First-principles data

amorphous multicomponent oxide with In, Ga and Zn cations in a mole ratio of 2:1:3, O atom (bonded to 2 In and 2 Zn; 2.57 Å from the defect) at an O vacancy holding one H (charge +1; as H on metal; the missing O was bonded to 3 In and 1 Zn; nearest metals In at 2.0 Å, Zn at 2.3 Å, In at 2.4 Å, In at 2.5 Å and Zn at 2.8 Å); DFT-r2SCAN (remark: such values missed their lab check; a learned potential made the glass; the sign means little, as η is near 1); C_Q (e²qQ/h) of ¹⁷O: -1.88 MHz; quadrupolar asymmetry parameter ηQ: 0.98
wurtzite aluminum nitride (P6₃mc), zirconium-hafnium pair (Zr_Al–Hf_Al), charge -1, spin 1/2, about Cs symmetry, nucleus: Al with 4 N at 1.87 to 1.89 Å, 2.82 Å from the atom with the most spin, mean of 2 alike; PBEsol on HSE06 geometries (remark: the isotropic part lacks core polarization); isotropic component of the aluminum-27 hyperfine interaction: 5.61 MHz; axial part b of the aluminum-27 hyperfine interaction (A∥ = A_iso + 2b): 2.27 MHz
adsorbed Al(CH₃)₂Cl on an Al₃Sc(111) surface terminated by aluminum and scandium and already carrying 2.5 acetylacetonate ligands per square nanometer, 2.03 nm² cell, acac: acetylacetonate; rev-vdW-DF2; net Bader charge of the adsorbate: -0.32 e; adsorption-induced work function change: -0.07 eV; highest adsorbate normal-mode frequency (harmonic approximation): 3042 1/cm
the reaction cyclo[C(CH3)(SiI3)CHCHCHCH]* → (MeCp)* + SiI3* on Sc/Si-terminated ScSi(010) (axes c < a < b); RPBE//rev-vdW-DF2 (remark: it probably has a faster way to split; only an estimate, as no saddle converged; a reactant or product has no intact minimum); energy of the activated complex relative to the reactant in the gas phase: -0.42 eV
Tm-doped m-Hf₀.₅Zr₀.₅O₂ (P21/c), 12.5 cat% Tm, with 3.12% compensating O vacancies, fully relaxed Hf₁₄Zr₁₄Tm₄O₆₂ supercell, one special quasi-random structure; r2SCAN+rVV10; effective coordination number around O: 3.4; mean bond length of oxygen atoms: 2.139 Å
reaction HfCp2Cl2* → Hf(cyclo[CCHCHCHCH])CpCl2* + H* on Hf/N-terminated HfN(100); harmonic transition-state theory on rev-vdW-DF2 (remark: this method missed its lab check on barriers; the barrier may be too low, as DFT didn't follow the whole path); log10 kf(200 °C) in s⁻¹: 9.7; log10 kf(300 °C) in s⁻¹: 10.1; log10 kf(400 °C) in s⁻¹: 10.4; log10 of the backward rate constant in site⁻¹ s⁻¹ at 300 °C and unit coverages: -5.4; log10 of the reaction probability per gas-surface collision at 300 °C: 0.0
HfS₂ (P-3m1) with 2.08% Re substitution for Hf (3.1×10²⁰ cm⁻³), layered bulk crystal, periodic neutral dopants, pristine r2SCAN+rVV10 cell, no SOC; TASK on r2SCAN+rVV10 geometries (remark: not checked against measurements); Re character at the bottom of the conduction band: 16 %; energy of the minority-spin conduction band edge relative to the majority-spin edge: -0.138 eV
amorphous In-Ga-Zn oxide (In:Ga:Zn = 3:1:1), H atom (of a hydroxyl; nearest O at 1.013 and 1.58 Å; its O has Zn at 2.01 Å (which has 4 O), In at 2.12 Å (4 O), Zn at 2.18 Å (5 O)) at interstitial H (charge -1; as a hydroxyl; nearest metals In at 2.3 Å, Zn at 2.3 Å, Zn at 2.6 Å, In at 2.7 Å and In at 2.8 Å); DFT-r2SCAN (remark: such values missed their lab check, which had only other elements; a learned potential made the glass; it may ionize in a larger cell; metals trap two of the electrons, and in HSE06 such forms are almost never as stable as charge +1); ²H quadrupolar coupling constant (C_Q): 0.165 MHz; quadrupolar asymmetry parameter ηQ: 0.08
bare (-111) surface of monoclinic ZrO₂, reaction Zr(dmae)2* + Hdmae(g) → Zr(dmae)3* + H* (on O) (dmae = 2-dimethylaminoethoxide) at a top Zr atom (originally bonded to 6 O), periodic surface cell, 1.33 nm² in area; RPBE//r2SCAN+rVV10 (remark: not checked against measurements; a state may be metastable; crowded by its periodic images); ligand uptake energy (negative = exothermic): 0.85 eV
antipolar Pbca phase of Hf₀.₇₅Zr₀.₂₅O₂ with Mg substituted on 6.25% of the cation sites and 3.12% of the O sites vacant for charge compensation, fully relaxed Hf₂₃Zr₇Mg₂O₆₂ supercell, one special quasi-random structure; DFT (LDA) (remark: not checked against measurements); pseudocubic lattice parameter, shortest axis: 4.962 Å; intermediate pseudocubic lattice parameter: 5.033 Å; longest pseudocubic lattice constant: 5.143 Å
clean Mo(110), ordered monolayer of the sulfonic acid C10H5F17O3S (R-SO3H → RSO3* + ½ H2, R = 1H,1H,2H,2H-perfluorodecyl); BEEF-vdW on rev-vdW-DF2 geometries (remark: not checked against measurements; a small difference, which magnifies errors); reaction energy ΔEr per molecule inserted into the monolayer (from 2.38 to 2.86 molecules/nm², negative if downhill): -3.3 eV; reaction energy ΔEr per molecule inserted into the monolayer (from 2.86 to 3.58 molecules/nm², negative if downhill): -3.5 eV
amorphous multicomponent oxide with In, Ga and Zn cations in a mole ratio of 2:1:1, Zn atom (bonded to 4 O; to 5 O without the defect; 2.57 Å from the defect) at an O vacancy with one H 3.1 Å away (charge -1; as H on metal; the missing O was bonded to 1 Ga and 2 Zn; the metals nearest to the vacant site are Zn at 1.6 Å, Ga at 1.6 Å, Zn at 2.2 Å, Zn at 2.6 Å and In at 3.3 Å); LAK on r2SCAN geometries (remark: such values missed their lab check; a learned potential made the glass; the structure isn't a minimum in HSE06; it may ionize in a larger cell; metals trap two of the electrons, and in HSE06 such forms are almost never as stable as charge +1); electric quadrupole interaction constant C_Q(⁶⁷Zn): -20.6 MHz
a-InGaO (In:Ga = 1:1), metal with a share of the trapped electrons at an O vacancy (charge 0); DFT-r2SCAN (remark: such values missed their lab check; a learned potential made the glass; some sites may ionize in a larger cell; some sites aren't minima in HSE06; some sites include a lasting rearrangement of the glass); average magnitude of C_Q(⁷¹Ga) over 30 such Ga sites: 18.5 MHz; min abs(C_Q) of ⁷¹Ga for 30 sites with Ga as that atom: 9.3 MHz; maximum absolute ⁷¹Ga quadrupolar coupling constant C_Q among 30 sites where that atom is Ga: 38.7 MHz; std. dev. (1σ) of abs(C_Q) for ⁷¹Ga over 30 sites where the atom is Ga: 5.6 MHz; mean magnitude of the ⁷¹Ga quadrupole coupling constant C_Q over the 24 sites bonded to 3 O: 19.1 MHz; mean magnitude of the ⁷¹Ga quadrupole coupling constant C_Q over the 6 sites bonded to 4 O: 16.0 MHz
transition state of the gas-phase ligand metathesis of RhCl₃ with SiH₂I₂ yielding RhCl₂I and SiH₂ClI, along the singlet reaction coordinate; ωB97X-D3(BJ); distance between the Si and Cl atoms of the bond being made: 2.42 Å; Mayer bond order of the incipient Si···Cl bond: 0.60
wurtzite gallium(III) nitride, scandium-manganese pair (Sc_Ga–Mn_Ga), charge +2, spin 1, about Cs symmetry, nucleus: Sc with 4 N at 2.04 to 2.14 Å, part of the defect, 3.18 Å from the atom with the most spin; DFT-HSE06 (remark: transition-metal guests' couplings missed their lab check); ⁴⁵Sc HFC principal component Aii (smallest by absolute value): 7.24 MHz; principal ⁴⁵Sc hyperfine coupling constant (second largest in magnitude): 8.48 MHz; eigenvalue of the hyperfine matrix A(⁴⁵Sc) with the largest absolute value: 10.3 MHz; ⁴⁵Sc hyperfine A_iso (core-polarization term): -0.55 MHz
4H-silicon carbide, silicon-sulfur pair (Si_C–S_C), 4H polytype, charge 0, C1 symmetry, local vibrational mode: the highest of 3, in a phonon gap; DFT-r2SCAN; mode kinetic energy fraction on the defect Si: 0.48; fraction of the mode's kinetic energy on one Si atom 2.13 Å from the defect Si atom: 0.14; maximum single-atom fractional contribution to the kinetic energy of the mode among the 3 silicon atoms 2.15 Å from the defect's silicon atom: 0.12; E_kin(atom)/E_kin(mode) for Si at 2.15 Å from the defect Si (rank 2 of 3 such atoms, largest share first): 0.06; proportion of the mode's vibrational kinetic energy localized on one Si neighbor 2.15 Å from the Si of the defect (3rd highest of 3 such neighbors): 0.05; inclination to the c axis of the motion of the silicon atom in the defect: 62 degrees
amorphous multicomponent oxide with In, Ga and Zn cations in a mole ratio of 1:4:1, Ga atom (bonded to 4 O; 3.48 Å from the defect) at an O vacancy (charge 0; the missing O was bonded to 1 In and 2 Ga; nearest metals Ga at 1.8 Å, In at 1.8 Å, Ga at 2.6 Å, Ga at 3.3 Å and Ga at 3.3 Å); LAK on r2SCAN geometries (remark: such values missed their lab check; a learned potential made the glass); nuclear quadrupole coupling constant C_Q of ⁷¹Ga: 13.9 MHz
β-ZrF₄(100) with one extra ZrF₄ unit, reaction ZrBr3* + F* → ZrFBr3(g) at the added Zr atom (originally bonded to 6 F), periodic surface cell, 1.54 nm² in area; HSE06-D3(BJ)//r2SCAN+rVV10 (remark: not checked against measurements; a state may be metastable); etch product desorption energy: 1.59 eV
α-cristobalite SiO₂(101) with a single-silanol density of 4.9 nm⁻², reaction O-Si(SiCl3)Cl(OH)* + H2O → O-Si(SiCl3)(OH)2* + HCl (co-reactant's ligand exchange; following O-H* + Si2Cl6 → O-Si(SiCl3)Cl2* + HCl and then O-Si(SiCl3)Cl2* + H2O → O-Si(SiCl3)Cl(OH)* + HCl; the grafted Si is bonded to one O of the surface; SiCl3 = trichlorosilyl), simulation box cross-sectional area: 1.63 nm2; RPBE//r2SCAN+rVV10 (remark: not checked against measurements); reactant adsorption energy (negative if bound): -0.43 eV; reaction energy with reactants and products at infinite separation: -0.27 eV; ΔE_rxn (separated reactants → separated products, best site found): -0.30 eV; reaction energy from isolated reactants to adsorbed products (before desorption): -0.30 eV; energy cost of releasing the product molecule from the surface into the gas phase: 0.03 eV
Ti interstitial in a-HfO₂, total charge +4, sample mean over the set of cells; DFT-r2SCAN (remark: a learned potential made the glass); Bader charge of Ti at the start of migration: 2.29 e; total magnetisation at the starting point of the migration path: 0.0 Bohr magnetons; Ti nearest-neighbor distance before migration: 1.80 Å; strain energy of the glass in the initial state of migration: 7.78 eV
beta-gallium(III) oxide, cadmium-on-gallium substitution (Cd_Ga), octahedrally coordinated Ga site, q = -1, defect density 1e20 cm⁻³, without phonon-carrier scattering, orientation-averaged; PBEsol (partly with r2SCAN force constants) + T-matrix and Boltzmann transport (remark: the same calculation in r2SCAN missed its lab check on dopants that give free carriers; the defect's scattering is probably a little low); thermal conductivity (lattice part, 200 K): 21.2 W/m·K; thermal conductivity (lattice part, 400 K): 10.5 W/m·K; thermal conductivity (lattice part, 600 K): 7.11 W/m·K
β-Si₃N₄(0001) covered with NH₂ (6.0 nm⁻²) and NH (6.0 nm⁻²), band of the N-C stretch of CH2 bonded to C and N (mixed with the N-C stretch of CH3 bonded to N; the higher in wavenumber of 2 such; one mode per cell) at the reacting site before the step N-Hf(NH2)(NEtMe)2* + NH3 → N-Hf(NH2)2(NEtMe)* + HNEtMe (earlier: Hf(NEtMe)4 binds at N-H and loses NEtMe as HNEtMe, then NH3 replaces the grafted group's NEtMe with NH2, releasing HNEtMe), computational cell 1.5 nm² in area; r2SCAN+rVV10 (remark: not checked against measurements); infrared intensity per cell for polarization perpendicular to the surface: 11 km/mol
P-4m2 InAlP₂ with 3.4×10²⁰ Ge atoms/cm³ occupying 3.12% of the In positions, neutral dopants arranged periodically in an ordered alloy, fixed undoped r2SCAN cell, without spin-orbit interaction; LAK on r2SCAN geometries (remark: not checked against measurements; other states lie between the host-like edges); theoretical ΔEg on doping (host-like band edges): -0.021 eV
tetragonal STO, platinum-on-titanium substitution (Pt_Ti), charge +1, spin 1/2, about C1 symmetry, nucleus: O with 1 Pt at 1.95 Å, 1 Ti at 2.01 Å and 2 Sr at 2.65 to 2.69 Å, 1.95 Å from the atom with the most spin; DD-PBE0 on HSE06 geometries (remark: some of the distortion may be the host's own); a_iso(¹⁷O): -4.71 MHz; electron–nuclear dipolar coupling constant T for ¹⁷O (A∥ = A_iso + 2T): -14.8 MHz; e²qQ/h for ¹⁷O: -6.79 MHz; spin-up minus spin-down electron count in the atom's Voronoi cell: 0.091 electrons